DFT results

Formula; Space group; Functional; Magnetic moment per atom [μB per atom]
NpGaNaO5; C2/c; r2SCAN+U; 0.00
Pu2PaTl2S6; C2/m; r2SCAN+rVV10; 0.00